DFT results

With DFT (r2SCAN), we obtain for Sc3Pd2Au2 in C2/m a width of hyperbolic range of 0.00 eV and a mean interband ε2 from 800 to 2500 nm of 37. With r2SCAN+U+rVV10, we obtain for KTi2Br8 in P-1 an energy of formation of -1.37 eV/atom. With r2SCAN+rVV10, we obtain for Tl3I2Br in Immm a nearest neighbours (Tl–Br) of 3.29 Å and a nearest neighbours (Tl–I) of 3.43 Å. Calculations on CsBe2InF8 in C2/m with DFT (r2SCAN) yield a quadrupole coupling size (Be) of 0.541 MHz, a highest NQR line (Be) of 0.271 MHz, a field gradient Vzz (In) of -1.59 ×10²¹ V/m², a field gradient's asymmetry (In) of 0.40, a quadrupole coupling size (In) of 29.7 MHz and a highest NQR line (In) of 4.89 MHz. Calculations on KIn2PuI6 in R3 with r2SCAN+U yield an electrons per atom (filled shells, K 3p) of 6.0, a band centre from the valence band top (filled shells, K 3p) of -13.76 eV, an electrons per atom (filled shells, In 5s) of 2.0, a band centre from the valence band top (filled shells, In 5s) of -2.77 eV, an electrons per atom (filled shells, In 5p) of 0.9 and an electrons per atom (filled shells, Pu 6d) of 2.0. Calculations on LaZr4Zn5 in P4/mmm with DFT (r2SCAN) yield a states at the Fermi level per eV per atom of its element (La 5d) of 1.37, a states at the Fermi level per eV per atom of its element (La 4f) of 0.15, a states at the Fermi level per eV per atom of its element (Zr 4d) of 0.56 and a states at the Fermi level per eV per atom of its element (Zn 3d) of 0.010. Calculations on La2Ni3AuSi4 in P-4m2 with DFT (r2SCAN) yield an electrons per atom (filled shells, Au 5d) of 9.5, a band centre from the Fermi level (filled shells, Au 5d) of -5.70 eV, an electrons per atom (filled shells, Si 3p) of 3.0 and a band centre from the Fermi level (filled shells, Si 3p) of -3.29 eV. With r2SCAN+rVV10, we obtain for Rb4Pm3HoS8 in R-3m a distance to the next valence band of 0.00 eV. With r2SCAN+U, we obtain for RbNa2TiF6 in Pnnm a hole mass (along a) of 31 m_e. Calculations on Ag2Sn3Br8 in C2/m with r2SCAN+rVV10 yield an energy of formation of -0.66 eV/atom. Calculations on Tl2MoO2F4 in Ama2 with DFT (r2SCAN) yield a quadrupole coupling size (O) of 3.41 MHz and a highest NQR line (O) of 1.01 MHz. With DFT (r2SCAN), we obtain for Sc3Pt2Sn3 in P-62m (remark: metallic, and in good metals electrons carry most of the heat) a bulk over shear modulus of 2.15, a longitudinal sound speed of 4.31 km/s, a transverse sound speed of 2.31 km/s, a mean sound speed of 2.58 km/s, a Debye temperature of 281 K and a minimum lattice thermal conductivity of 0.67 W/(m K). Calculations on CaSc5Bi6 in C2/m with r2SCAN+rVV10 yield a states at the Fermi level per eV per atom of its element (Ca 3d) of 0.11, a states at the Fermi level per eV per atom of its element (Sc 3d) of 0.16, a states at the Fermi level per eV per atom of its element (Bi 6s) of 0.002 and a states at the Fermi level per eV per atom of its element (Bi 6p) of 0.22. With r2SCAN+rVV10, we obtain for Ba(AsF6)2 (barium hexafluoroarsenate) in P1 a nearest neighbours (As–F) of 1.68 Å and a nearest neighbours (Ba–F) of 2.76 Å. Calculations on ZnPd2PtO6 in Cmmm with DFT (r2SCAN) yield an energy of formation of -0.78 eV/atom. Calculations on Y2AlB2 in Cmmm with DFT (r2SCAN) yield a nearest neighbours (B–B) of 1.82 Å, a nearest neighbours (Y–B) of 2.66 Å and a nearest neighbours (Al–B) of 2.83 Å.